When Mg3ZnO4 (R-3m) (+1% uniaxial strain along [11-20], other dimensions held) is calculated with PBE, the mean distance to the closest neighbouring atom is 2.130 Å, the shortest Zn nearest-neighbour distance is 2.161 Å and the largest Zn–ligand distance in the first coordination shell is 2.174 Å. We ran r2SCAN on trigonal Ti8Al4CN3 (P-3m1, no. 164) (+2% biaxial strain in the (0001) plane, other dimensions held) and found that its mean distance to the closest neighbouring atom is 2.295 Å, its shortest C nearest-neighbour distance is 2.112 Å and its largest C–ligand distance in the first coordination shell is 2.112 Å. When a freestanding sheet of GeSe (+1.6% biaxial strain in its plane) is calculated with PBEsol, the mean distance to the closest neighbouring atom is 2.499 Å, the z_max − z_min of the atomic positions is 2.608 Å, the shortest Se nearest-neighbour distance is 2.499 Å and the largest Se–ligand distance in the first coordination shell is 2.676 Å. When hexagonal Rb5CuSe3 (P-62m, no. 189) (+3% biaxial strain in the (11-20) plane, other dimensions held) is calculated with PBE, the mean distance to the closest neighbouring atom is 3.030 Å, the shortest Rb nearest-neighbour distance is 3.412 Å and the largest Rb–ligand distance in the first coordination shell is 3.611 Å. When orthorhombic YSnGe (Cmcm, no. 63) (on the lattice of YAlGe) is calculated with PBE, the mean distance to the closest neighbouring atom is 2.856 Å and the avg. NN distance at the Sn site (10 neighbors) is 2.964 Å. We ran PBEsol on orthorhombic BaPbZr2O6 (Amm2, no. 38) (+4.5% biaxial strain in the (001) plane, other dimensions held) and found that its mean distance to the closest neighbouring atom is 2.198 Å, its shortest Zr nearest-neighbour distance is 2.071 Å and its largest Zr–ligand distance in the first coordination shell is 2.224 Å. We ran PBE+D3(BJ) on NbW3Se8 (Imm2) (-4.5% uniaxial strain along [001], other dimensions held) and found that its mean distance to the closest neighbouring atom is 2.517 Å, its shortest W nearest-neighbour distance is 2.508 Å and its largest W–ligand distance in the first coordination shell is 2.540 Å. We ran PBEsol on a freestanding sheet of CuInP2Se6 (-1% uniaxial strain along a shortest lattice vector) and found that its mean distance to the closest neighbouring atom is 2.299 Å, its z_max − z_min of the atomic positions is 3.398 Å, its shortest Se nearest-neighbour distance is 2.202 Å, its largest Se–ligand distance in the first coordination shell is 2.208 Å and its in-plane transverse strain is 0.431 %. We ran PBEsol on Fe2Co3Pt3 (P-4m2) (+1.5% shear strain between [001] and [100]) and found that its mean distance to the closest neighbouring atom is 2.552 Å, its shortest Fe nearest-neighbour distance is 2.534 Å and its largest Fe–ligand distance in the first coordination shell is 2.690 Å. When tetragonal MnPtCo6 (P4/mmm, no. 123) (on the lattice of MnFeCo6) is calculated with LDA, the mean distance to the closest neighbouring atom is 2.349 Å and the avg. NN distance at the Pt site (12 neighbors) is 2.444 Å. We ran PBE on TiNbCo4 (F-43m) (+1.5% biaxial strain in the (001) plane, other dimensions held) and found that its mean distance to the closest neighbouring atom is 2.506 Å, its shortest Nb nearest-neighbour distance is 2.782 Å and its largest Nb–ligand distance in the first coordination shell is 2.925 Å. When rhombohedral ZnHgSeTe (R3m, no. 160) (on the lattice of CdHgSeTe) is calculated with PBE, the mean distance to the closest neighbouring atom is 2.741 Å and the avg. NN distance at the Zn site (4 neighbors) is 2.733 Å. When LaRe3Si2 (P6/mmm) (+3% biaxial strain in the (0001) plane, other dimensions held) is calculated with PBEsol, the mean distance to the closest neighbouring atom is 2.681 Å, the shortest Si nearest-neighbour distance is 2.571 Å and the largest Si–ligand distance in the first coordination shell is 2.571 Å. We ran PBEsol on tetragonal Hg3SeTe2 (I-4m2, no. 119) (on the lattice of Cd3SeTe2) and found that its mean distance to the closest neighbouring atom is 2.733 Å and its avg. NN distance at the Hg site (4 neighbors) is 2.752 Å. We ran PBEsol on tetragonal TaNbRu6 (P4/mmm, no. 123) (+1.5% biaxial strain in the (100) plane, other dimensions held) and found that its mean distance to the closest neighbouring atom is 2.742 Å, its shortest Ru nearest-neighbour distance is 2.741 Å and its largest Ru–ligand distance in the first coordination shell is 2.763 Å. When cubic PbTiO3 (Pm-3m, no. 221) (on the lattice of PbSnO3) is calculated with PBE, the mean distance to the closest neighbouring atom is 2.234 Å and the avg. NN distance at the Ti site (6 neighbors) is 2.063 Å. We ran PBE on tetragonal Ba2TiNbO6 (P4/mmm, no. 123) (on the lattice of Sr2TiNbO6) and found that its mean distance to the closest neighbouring atom is 2.156 Å and its avg. NN distance at the Ba site (12 neighbors) is 2.833 Å. We ran PBE on NaLiIr2O4 (P2/m) (+2.4% biaxial strain in the (010) plane, other dimensions held) and found that its mean distance to the closest neighbouring atom is 2.180 Å, its shortest Ir nearest-neighbour distance is 2.095 Å and its largest Ir–ligand distance in the first coordination shell is 2.124 Å. We ran r2SCAN on monoclinic Nb3Pt3SnGeSi2 (Pm, no. 6) (on the lattice of Nb3Co3SnGeSi2) and found that its mean distance to the closest neighbouring atom is 2.385 Å and its mean distance between the Pt site and its first-shell neighbors is 2.485 Å. We ran PBEsol on tetragonal TaRuCoAl (P4mm, no. 99) (+1.5% biaxial strain in the (001) plane, other dimensions held) and found that its mean distance to the closest neighbouring atom is 2.614 Å, its shortest Co nearest-neighbour distance is 2.599 Å and its largest Co–ligand distance in the first coordination shell is 3.113 Å. We ran PBEsol on monoclinic CdZnW2O8 (P2, no. 3) (+1.5% shear strain between [001] and [010]) and found that its mean distance to the closest neighbouring atom is 1.894 Å, its shortest O nearest-neighbour distance is 1.798 Å and its largest O–ligand distance in the first coordination shell is 2.425 Å. We ran PBEsol on triclinic TiGeSi2N4O2 (P1, no. 1) (+2.4% uniaxial strain along [010], other dimensions held) and found that its mean distance to the closest neighbouring atom is 1.726 Å, its shortest O nearest-neighbour distance is 1.657 Å and its largest O–ligand distance in the first coordination shell is 1.803 Å. When Sr3AlN3 (P63/m) (on the lattice of Sr3GaN3) is calculated with PBEsol, the mean distance to the closest neighbouring atom is 2.140 Å and the avg. NN distance at the Al site (3 neighbors) is 1.852 Å. When hexagonal ZrMoN2 (P-6m2, no. 187) (+1.5% biaxial strain in the (0001) plane, other dimensions held) is calculated with PBEsol, the mean distance to the closest neighbouring atom is 2.210 Å, the shortest Mo nearest-neighbour distance is 2.163 Å and the largest Mo–ligand distance in the first coordination shell is 2.163 Å. When cubic Sn3Si5 (P-43m, no. 215) (on the lattice of Si5Ge3) is calculated with PBEsol, the mean distance to the closest neighbouring atom is 2.321 Å and the avg. NN distance at the Sn site (4 neighbors) is 2.435 Å. We ran PBE+D3(BJ) on tetragonal AuCl (P42/ncm, no. 138) (remark: doubtful) and found that its mean distance to the closest neighbouring atom is 2.335 Å, its lattice parameter c is 10.76 Å and its avg. NN distance at the Cl site (2 neighbors) is 2.335 Å. We ran PBE on monoclinic GeSiO4 (P21, no. 4) (remark: doubtful) and found that its mean distance to the closest neighbouring atom is 1.658 Å. We ran PBE on tetragonal WMoGeSi3 (P4mm, no. 99) (+3.6% biaxial strain in the (001) plane, other dimensions held) and found that its mean distance to the closest neighbouring atom is 2.623 Å, its shortest Si nearest-neighbour distance is 2.580 Å and its largest Si–ligand distance in the first coordination shell is 2.777 Å. We ran PBE on VFeSb (F-43m) (on the lattice of NbFeSb) and found that its mean distance to the closest neighbouring atom is 2.580 Å and its avg. NN distance at the V site (4 neighbors) is 2.580 Å. When hexagonal K6ZnS4 (P63mc, no. 186) (on the lattice of K6ZnSe4) is calculated with r2SCAN, the mean distance to the closest neighbouring atom is 2.879 Å and the mean distance between the S site and its first-shell neighbors is 2.459 Å. We ran PBE on tetragonal SiTi (I-4m2, no. 119) (on the lattice of SiSn) and found that its mean distance to the closest neighbouring atom is 2.782 Å and its avg. NN distance at the Ti site (6 neighbors) is 2.874 Å. When rhombohedral LiFe2CuO6 (R32, no. 155) (on the lattice of LiOs2CuO6) is calculated with PBE, the mean distance to the closest neighbouring atom is 1.939 Å and the avg. NN distance at the Fe site (6 neighbors) is 1.957 Å.